Computed values

formula; space group; case; method; remark; substitution energy E_sub [eV]
Hf3Cu4Si2; #189; silver substituting for copper (12-fold site), on 1 of 12 sublattice sites; vdW-DF2; doubtful: it includes the strain energy of another functional's geometry; 0.75
In4Al3P6As; #160; tin substituting for indium (site 1 of 4), on 1 of 12 sublattice sites; HSE; doubtful: it includes the strain energy of another functional's geometry; 1.64
MgTi2Sn; #123; gold substituting for magnesium, on 1 of 8 sublattice sites; WC; doubtful: it includes the strain energy of another functional's geometry; -0.74
rhombohedral GeTe; -; rhenium substituting for germanium, on 1 of 27 sublattice sites; GGA-PBEsol; -; 2.79
SrRh2As2; #14; lanthanum substituting for strontium, on 1 of 8 sublattice sites; r²SCAN; -; -0.34
MgSc4Zr; #123; niobium substituting for scandium (next to 8 Sc and 4 Zr), on 1 of 16 sublattice sites; GGA-PBEsol; -; 0.31
Au3Cu; #221; rhodium substituting for gold, on 1 of 24 sublattice sites; HSE; doubtful; 0.13
In8Te3Se3S2; #6; zinc substituting for indium (site 7 of 8), on 1 of 16 sublattice sites; rVV10; -; 0.34
Ga4Al4TeSe7; #156; mercury substituting for gallium (site 2 of 4), on 1 of 16 sublattice sites; r2SCAN+D3(BJ); -; 1.55
ZnO; -; phosphorus substituting for zinc, on 1 of 24 sublattice sites; r2SCAN+rVV10; -; 2.64
VCo7; #187; platinum substituting for cobalt (site 2 of 3), on 1 of 21 sublattice sites; GGA-PBEsol; doubtful; -0.27
SnSb3; #166; silicon substituting for antimony, on 1 of 24 sublattice sites; HSE; -; 0.91
Sn2Si3C2Ge3; I-4m2; Ga substituting for Si (next to 4 C), 1 in 15; r2SCAN+SOC; doubtful: it includes the strain energy of another functional's geometry; -0.98
Zr2Ti2Se5Te3; #1; bismuth substituting for tellurium (site 2 of 3), on 1 of 9 sublattice sites; r2SCAN+D3(BJ); doubtful: it includes the strain energy of another functional's geometry; 1.51
TiMoC; #160; boron substituting for carbon (site 2 of 2), on 1 of 8 sublattice sites; MS-B86bl; -; 0.62
Ta2WMoSe8; #187; phosphorus substituting for selenium (site 2 of 4), on 1 of 32 sublattice sites; rVV10; -; 1.07